| formula | symmetry | case | functional | remark | formation energy E_f [eV] |
|---|---|---|---|---|---|
| CdZnSSe | P3m1 | neutral S vacancy, 36-atom cell, from the pure elements | PBE+D3(BJ) | doubtful: it includes the strain energy of another functional's geometry | 3.21 |
| O3-RhNaO2 | - | neutral interstitial H atom, 28-atom supercell, elemental reference states | SevenNet-0 (machine-learned potential) | - | 0.29 |
| WNbS2Se2 | P-6m2, No. 187 | neutral Se-on-W antisite defect, 24-atom supercell, elemental reference states | PBE+D3(BJ) | - | 5.12 |
| ScAgGe | P31m | neutral Ag interstitial, 27-atom cell, from the pure elements | PET-OMAD-S (machine-learned potential) | - | 3.21 |
| LaScTa2O8 | Cm | neutral O vacancy (site 4 of 8), 24-atom cell, from the pure elements | DFT-PBE | - | 6.33 |
| Al2Sc2YN5 | R3m, No. 160 | neutral Sc vacancy (site 2 of 2), 40-atom supercell, elemental reference states | BLYP | doubtful: it includes the strain energy of another functional's geometry | 8.58 |
| Al2In2P3As | Pm, No. 6 | neutral Al-on-In antisite defect (next to 1 As and 3 P), 32-atom supercell, elemental reference states | DFT-PBEsol | - | -0.76 |
| WMoTi2H2 | Cm, No. 8 | neutral interstitial B atom, 24-atom supercell, elemental reference states | DFT-r2SCAN | doubtful: it includes the strain energy of another functional's geometry | 0.76 |
| MoWSSe3 | P3m1, No. 156 | neutral Se vacancy (site 1 of 3), 24-atom supercell, elemental reference states | DFT (LDA) | doubtful: it includes the strain energy of another functional's geometry | 3.10 |
| Al6Tl6Mg17 | C2, No. 5 | neutral Mg vacancy (site 2 of 9), 29-atom supercell, elemental reference states | vdW-DF | doubtful: it includes the strain energy of another functional's geometry | -0.13 |
| TiSi3C4 | R3m, No. 160 | neutral interstitial H atom, 32-atom supercell, elemental reference states | DFT-PBE | doubtful: it includes the strain energy of another functional's geometry | 0.81 |
| SnSb2Te4 | R-3m, No. 166 | neutral Te vacancy (3-fold site), 28-atom supercell, elemental reference states | rev-vdW-DF2 | - | 1.65 |
| Fe8CN | Fm-3m, No. 225 | neutral C-on-N antisite defect, 40-atom supercell, elemental reference states | PET-OMat-S (machine-learned potential) | - | 0.86 |
| O3-TiNaO2 | R-3m, No. 166 | neutral Ti-on-Na antisite defect, 28-atom supercell, elemental reference states | PW91 | doubtful: it includes the strain energy of another functional's geometry | 1.05 |
| HfZr3CN3 | R3m | neutral Zr vacancy (site 2 of 3), 32-atom cell, from the pure elements | PET-OMAD-S (machine-learned potential) | - | 5.45 |
| fcc magnesium | - | neutral Mg self-interstitial, 27-atom supercell, elemental reference states | DFT-PBE | doubtful: it includes the strain energy of another functional's geometry | 2.75 |